Computed values

- amorphous Si54Ca35La11 oxide: r2SCAN+rVV10 (remark: a learned potential made the glass; this method failed its lab check; its conductivities tend to be low) Allen-Feldman thermal conductivity at 100 K 0.432 W/m-K, Allen-Feldman thermal conductivity at 150 K 0.576 W/m-K, Allen-Feldman thermal conductivity at 200 K 0.668 W/m-K, Allen-Feldman thermal conductivity at 250 K 0.731 W/m-K, Allen-Feldman thermal conductivity at 400 K 0.837 W/m-K, Allen-Feldman thermal conductivity at 500 K 0.874 W/m-K
- La2Si2O7 glass, C_O defect: hybrid DFT (HSE06) (remark: this method failed its lab check; a learned potential made the glass) σ[ε(+2/-1)] over sites, level referenced to the VBM 0.28 eV
- BC:H glass (12 at.% B, 79 at.% C and 9 at.% H, 2.801 g/cc): r2SCAN+rVV10 (remark: a learned potential made the glass; the glass is under strong stress) harmonic lattice specific heat C_V at 100 K 0.0805 J/(g K), harmonic lattice specific heat C_V at 150 K 0.211 J/(g K), harmonic lattice specific heat C_V at 200 K 0.379 J/(g K), harmonic lattice specific heat C_V at 250 K 0.563 J/(g K), harmonic lattice specific heat C_V at room temperature 0.747 J/(g K), harmonic lattice specific heat C_V at 400 K 1.08 J/(g K)
- SiC0.562 glass (2.368 g/cc): r2SCAN+rVV10 (remark: a learned potential made the glass) harmonic lattice specific heat C_V at 500 K 0.944 J/(g K), harmonic lattice specific heat C_V at 600 K 0.991 J/(g K)
- Al26Ti11.7O62.3 glass: r2SCAN+rVV10 (remark: a learned potential made the glass) κ_min (Cahill-Pohl, 300 K) 1.4 W/m-K, high-temperature minimum thermal conductivity (Cahill model) 1.8 W/m-K, longitudinal sound speed c_L 7.52 km s⁻¹, transverse sound velocity 4.02 km s⁻¹
- Sn23Ga8Zn5.5O63.5 glass: DFT (r2SCAN) (remark: a learned potential made the glass) static relative permittivity ε_r 15.054
- amorphous Ge20Si19S40.9Te20.1: hybrid DFT (HSE06) (remark: a learned potential made the glass) theoretical gap without tail states 2.218 eV
- Zr30.1Ba4.9O65 glass: DFT (r2SCAN) (remark: a learned potential made the glass) static relative permittivity ε_r 20.111